Calculated properties

AuCuGa$_{2}$O$_{4}$ (#187) was studied in DFT-PBEsol, where its calculated band gap E$_{g}$ equals 0.24 eV.